Calculated properties

LAK on r2SCAN geometries run on β-phase Ga2O3 (C2/m) doped on Ga sites to Sb/(Sb + Ga) = 2.5 at.% (9.5×10²⁰ Sb atoms/cm³), dopants: neutral and periodic, site neighbors: 6 O, lattice: undoped r2SCAN, site symmetry: m, SOC: off (remark: not checked against measurements) finished: computed mean energy of the impurity band in the gap (above the valence band edge) = 2.43 eV, computed bottom of the impurity band in the gap (above the valence band edge) = 2.24 eV, computed top of the impurity band in the gap (above the valence band edge) = 2.47 eV, filling of the impurity band in the gap = 100 %, share on Sb of the impurity band in the gap = 35 %, share on Sb's neighbors of the impurity band in the gap = 50 %
B2GP-PLYP-D3(BJ)//ωB97X-D3(BJ) run on gas-phase negative ion formation via e⁻ + CFCl2Br → CFClBr⁻ + Cl (remark: not checked against measurements) finished: thermochemical threshold energy at 0 K = 0.96 eV